Calculations on the (010) N2Ni5Pt surface in Cmmm with r2SCAN meta-GGA (remark: on (010), O next to Ni, H to N) yield an Ea(H2O(g) dissociative adsorption, r2SCAN) of 0.47 eV, a kinetic barrier to dissociation of surface-bound H2O with the r2SCAN meta-GGA of 0.87 eV, a H2O dissociation TS energy (r2SCAN) of 0.47 eV and a r2SCAN dissociative adsorption energy of H2O (adjacent fragments) of -0.08 eV.
With r2SCAN meta-GGA, we obtain for the (0001) surface of Mg2Ti3N2 in R-3m (remark: on (0001), nearest to Mg) an Ea(H2O(g) dissociative adsorption, r2SCAN) of 0.23 eV, a kinetic barrier to dissociation of surface-bound H2O with the r2SCAN meta-GGA of 0.63 eV and a H2O dissociation TS energy (r2SCAN) of 0.23 eV.
Calculations on the (1-22) F2Mg3N2O2Se6Y6 surface in P-1 with r2SCAN meta-GGA (remark: on (1−22), with the saddle 0.91 eV below the gas) yield an Ea(H2O(g) dissociative adsorption, r2SCAN) of 0.00 eV.
Calculations on the (001) Ta17Zn5 surface in P2/m with r2SCAN meta-GGA (remark: on (001), next to Zn) yield an Ea(H2O(g) dissociative adsorption, r2SCAN) of 0.43 eV, a kinetic barrier to dissociation of surface-bound H2O with the r2SCAN meta-GGA of 0.84 eV, a H2O dissociation TS energy (r2SCAN) of 0.43 eV and a r2SCAN dissociative adsorption energy of H2O (adjacent fragments) of -0.83 eV.
Calculations on the (001) surface of Pd5Tl in Pmm2 with r2SCAN meta-GGA (remark: on the Pd5Tl side of (001), next to Pd) yield an Ea(H2O(g) dissociative adsorption, r2SCAN) of 0.28 eV, a kinetic barrier to dissociation of surface-bound H2O with the r2SCAN meta-GGA of 0.72 eV, a H2O dissociation TS energy (r2SCAN) of 0.28 eV and a r2SCAN dissociative adsorption energy of H2O (adjacent fragments) of -0.37 eV.
With r2SCAN meta-GGA, we obtain for the (0001) surface of Hf3Ga2B4 in P-6m2 (remark: on (0001), next to Ga) an Ea(H2O(g) dissociative adsorption, r2SCAN) of 0.29 eV, a kinetic barrier to dissociation of surface-bound H2O with the r2SCAN meta-GGA of 0.69 eV, a H2O dissociation TS energy (r2SCAN) of 0.29 eV and a r2SCAN dissociative adsorption energy of H2O (adjacent fragments) of -0.45 eV.
Calculations on the (111) Co2P surface in Fm-3m with r2SCAN meta-GGA (remark: on (111), nearest to Co) yield an Ea(H2O(g) dissociative adsorption, r2SCAN) of 0.45 eV, a kinetic barrier to dissociation of surface-bound H2O with the r2SCAN meta-GGA of 0.97 eV, a H2O dissociation TS energy (r2SCAN) of 0.45 eV and a r2SCAN dissociative adsorption energy of H2O (adjacent fragments) of 0.09 eV.
With r2SCAN meta-GGA, we obtain for the (110) surface of rock-salt MnN in Fm-3m (remark: on (110), with the saddle 0.54 eV below the gas) an Ea(H2O(g) dissociative adsorption, r2SCAN) of 0.00 eV.
With r2SCAN meta-GGA, we obtain for the (001) IrW surface in Pmma (remark: on the W side of (001), with the saddle 0.64 eV below the gas) an Ea(H2O(g) dissociative adsorption, r2SCAN) of 0.00 eV.
With r2SCAN meta-GGA, we obtain for the (10-14) C2NbV surface in R-3m (remark: on (10−14), with the saddle 0.06 eV below the gas) an Ea(H2O(g) dissociative adsorption, r2SCAN) of 0.00 eV.
With r2SCAN meta-GGA, we obtain for the (0001) surface of V4Ga2C3 in P63/mmc (remark: on (0001), with the saddle 0.01 eV below the gas) an Ea(H2O(g) dissociative adsorption, r2SCAN) of 0.00 eV.
With r2SCAN meta-GGA, we obtain for the (001) GeSiW6 surface in Pmma (remark: on (001)) an Ea(H2O(g) dissociative adsorption, r2SCAN) of 0.00 eV.
With r2SCAN meta-GGA, we obtain for the (010) As16Ga2In12LiMgMn surface in Fmm2 (remark: on the InAs side of (010), O next to In, H to As) an Ea(H2O(g) dissociative adsorption, r2SCAN) of 0.26 eV, a H2O dissociation TS energy (r2SCAN) of 0.26 eV and a r2SCAN dissociative adsorption energy of H2O (adjacent fragments) of 0.14 eV.
Calculations on the (001) BFeNi surface in C2 with r2SCAN meta-GGA (remark: on the second side of (001), with the saddle 0.02 eV below the gas) yield an Ea(H2O(g) dissociative adsorption, r2SCAN) of 0.00 eV.
Calculations on the (10-1) AlNiO2 surface in C2/m with r2SCAN meta-GGA (remark: on (10−1), with the saddle 0.46 eV below the gas) yield an Ea(H2O(g) dissociative adsorption, r2SCAN) of 0.00 eV.
Calculations on the (0001) Au2C2Ta3 surface in R-3m with r2SCAN meta-GGA (remark: on (0001), next to Au) yield an Ea(H2O(g) dissociative adsorption, r2SCAN) of 1.13 eV, a kinetic barrier to dissociation of surface-bound H2O with the r2SCAN meta-GGA of 1.43 eV, a H2O dissociation TS energy (r2SCAN) of 1.13 eV and a r2SCAN dissociative adsorption energy of H2O (adjacent fragments) of 0.55 eV.
Calculations on the (001) PdTaW2 surface in P4/nmm with r2SCAN meta-GGA (remark: on (001), O next to Pd, H to Pd and Ta) yield an Ea(H2O(g) dissociative adsorption, r2SCAN) of 0.45 eV, a kinetic barrier to dissociation of surface-bound H2O with the r2SCAN meta-GGA of 0.94 eV and a H2O dissociation TS energy (r2SCAN) of 0.45 eV.
Calculations on the (001) B4Be2Ta3 surface in C2/m with r2SCAN meta-GGA (remark: on the Be side of (001), with the saddle 0.63 eV below the gas) yield an Ea(H2O(g) dissociative adsorption, r2SCAN) of 0.00 eV.
With r2SCAN meta-GGA, we obtain for the (0001) 211 MAX phase AlCTa2 surface (remark: on the Al side of (0001), with the saddle 0.54 eV below the gas) an Ea(H2O(g) dissociative adsorption, r2SCAN) of 0.00 eV.
Calculations on the (111) B6Fe3Ni20 surface in Fm-3m with r2SCAN meta-GGA (remark: on (111), O next to Ni, H to Fe and Ni) yield an Ea(H2O(g) dissociative adsorption, r2SCAN) of 0.11 eV, a kinetic barrier to dissociation of surface-bound H2O with the r2SCAN meta-GGA of 0.82 eV and a H2O dissociation TS energy (r2SCAN) of 0.11 eV.
Calculations on the (100) surface of VMo3C3 in Pm-3m with r2SCAN meta-GGA (remark: on the VMoC2 side of (100), nearest to C and Mo) yield an Ea(H2O(g) dissociative adsorption, r2SCAN) of 0.16 eV, a kinetic barrier to dissociation of surface-bound H2O with the r2SCAN meta-GGA of 0.81 eV, a H2O dissociation TS energy (r2SCAN) of 0.16 eV and a r2SCAN dissociative adsorption energy of H2O (adjacent fragments) of -0.18 eV.
With r2SCAN meta-GGA, we obtain for the (211) AuTa2W surface in P42/mmc (remark: on (211), with the saddle 0.93 eV below the gas) an Ea(H2O(g) dissociative adsorption, r2SCAN) of 0.00 eV.
Calculations on the (0001) C2Pb3Zr4 surface in P-6m2 with r2SCAN meta-GGA (remark: on (0001), next to Pb) yield an Ea(H2O(g) dissociative adsorption, r2SCAN) of 1.60 eV, a kinetic barrier to dissociation of surface-bound H2O with the r2SCAN meta-GGA of 1.70 eV, a H2O dissociation TS energy (r2SCAN) of 1.60 eV and a r2SCAN dissociative adsorption energy of H2O (adjacent fragments) of 1.26 eV.
Calculations on the (0001) surface of Zr3Pb2C2 in R-3m with r2SCAN meta-GGA (remark: on (0001), next to Pb) yield an Ea(H2O(g) dissociative adsorption, r2SCAN) of 1.44 eV, a kinetic barrier to dissociation of surface-bound H2O with the r2SCAN meta-GGA of 1.54 eV, a H2O dissociation TS energy (r2SCAN) of 1.44 eV and a r2SCAN dissociative adsorption energy of H2O (adjacent fragments) of 1.05 eV.